Calculated properties

1. MnAuCuAl (#216), (110) face, d_slab = 8.6 Å: TASK workfunction 4.30 eV
2. Sr2Pt3Zn4In (#21), Ni substitutional on Zn (site 1 of 3), 1 of 12 replaced: PET-OMat-S (machine-learned potential) substitutional energy 1.01 eV